compound & symmetry & system & functional & remark & result & experiment \\
\hline
gaseous Co(O2CH) & - & name: (formato)cobalt & B2GP-PLYP-D3(BJ)//ωB97X-D3(BJ) & not checked against measurements; spin-contaminated; an electronic state is unsure & VIE 7.46 eV; adiabatic ionization energy 7.26 eV; EA (vertical) 1.20 eV; adiabatic electron affinity including structural rearrangement of the anion 1.56 eV; VDE of the rearranged anion 2.03 eV & - \\
perovskite SrTiO$_{3}$:Sn (5 Sn_Ti per 8 f.u.) & - & single-domain crystal at 0 K modeled by one zero-stress SQS, strain held fixed, space group P1, pseudocubic lattice constants a ≤ b ≤ c & r2SCAN+rVV10 with PBEsol's Born charges and ε∞ & this method missed its lab check; the cell is polar, so this may be a frozen ferroelectric's response; its symmetry isn't settled; omits the quantum motion that keeps real SrTiO3 non-polar & average static dielectric constant 32.7; static dielectric constant ε$_{0}$ in the a direction 35.2; zero-frequency dielectric constant for E ∥ b 36.1; c-axis static dielectric constant 26.7 & - \\
Al–Sc pair (neutral atoms, isolated) & - & Φ = V/V$_{C}$, with V$_{C}$ the bare-nucleus Coulomb repulsion, lowest electronic state found & scalar-relativistic r2SCAN & not checked against measurements & screening function at an interatomic distance of 1.6 Å 0.00246; screening function at an interatomic distance of 1.8 Å 0.00120; screening function at an interatomic distance of 2 Å 0.000277; screening function at an interatomic distance of 2.2 Å -0.000384; screening function at an interatomic distance of 2.4 Å -0.000768 & - \\
2L ZrSe$_{2}$ with antiparallel AbC-AcB stacking order & - & 1 GPa out-of-plane compression, bottom-to-top site notation, anions capitalized & HSE06-D3(BJ) on r2SCAN+rVV10 geometries & not checked against measurements & ΔV (top vacuum − bottom vacuum) 64.3 mV & - \\
gas-phase reaction Ga(mmp) → Ga + mmp & - & mmp: 1-methoxy-2-methyl-2-propoxo & CCSD(T)//PBE0-D3(BJ) & not checked against measurements & bond dissociation enthalpy (BDE) at 298 K 432.2 kJ mol⁻¹ & - \\
three-Ga-backed N dangling-bond trap near SiO$_{2}$ on polar-face Al$_{0.25}$Ga$_{0.75}$N & - & 1.0 Å into the Al0.25Ga0.75N from interface 2, the N face, (000-1), of Al0.25Ga0.75N against SiO2, total charge 0, reaction: N• + H2 → N-H + H & LC-ωPBE + transition-state theory with a kT/h prefactor & one path at one site in one model; not checked against measurements & lg(k$_{f}$/s⁻¹), ZPE-corrected, at 125 °C 7.9; lg(k$_{f}$/s⁻¹), ZPE-corrected, at 400 °C 10.2; log10(k$_{rev}$/s⁻¹) with zero-point energy correction at 125 °C -1.1; log10(k$_{rev}$/s⁻¹) with zero-point energy correction at 400 °C 4.9 & - \\
m-hafnia & - & Cu$_{\mathrm{Hf}}$ center, charge -1, spin 1, about C1 symmetry, nucleus: Cu with 6 O at 1.92 to 2.31 Å, part of the defect and with the most spin & HSE & not checked against measurements; the ground state is unsure & ⁶³Cu quadrupole coupling constant C$_{Q}$ -12.3 MHz; nuclear quadrupole coupling asymmetry η 0.48 & - \\
rhodium metal & Fm-3m, No. 225 & Ti substituting for Rh at an intrinsic stacking fault (ISF) on (111) & r²SCAN & - & Bader charge on Ti at the site closest to the fault plane 1.54 e; d$_{NN}$(Ti), site closest to fault plane 2.655 angstrom; Q$_{Bader}$(Ti), far from the fault 1.55 e; shortest interatomic distance to Ti at a site far from the fault 2.669 angstrom; relaxation volume far from the fault 1.0 Å^3 & - \\
vanadium disilicide & P6$_{2}$22, No. 180 & (10-12) surface, outer planes as cut: VSi/Si/Si2/Si at depths of 0.0/0.4/0.8/1.3 Å & RPBE//rev-vdW-DF2 & not checked against measurements & work function φ 4.26 eV & VSi2 (P6222): work function = 3.2 eV (298 K) \\
the reaction SiF2I* → SiFI* + F* on Si-terminated CoSi2(111) & - & - & optB88-vdW//rev-vdW-DF2 & the same calculation in rev-vdW-DF2 missed its lab check & E$_{a}$ from the adsorbed reactant 0.56 eV & - \\
bare amorphous InGaZnO4 & - & Mo atom (bonded to 6 C) of intact adsorbed Mo(CO)6, coverage 0.86 per nm² & HSE06 ΔSCF on r2SCAN+rVV10 geometries & its lab check passed, but had no case like this; one small patch, and a learned potential made the glass; its calibration, in a metal, may not carry over; less sure for a transition metal in a compound & E$_{B}$(Mo 3d5/2) (adsorbate-free surface E$_{vac}$ = 0, calibrated to one experimental line) 234.74 eV & - \\
ordered Hf$_{0.5}$Zr$_{0.5}$O$_{2}$ & Pc, No. 7 & Si$_{\mathrm{Hf}}$-C$_{\mathrm{O}}$ associate, polar orthorhombic phase, Hf and Zr in alternate (001) planes, charge +4, at a 4-fold site of O, C1 symmetry, local vibrational mode: the 2nd highest of 5, mainly a stretch of O-C & HSE06 at r2SCAN's lattice & its lab check passed, but had no case like this & harmonic vibrational frequency 1444 cm-1 & - \\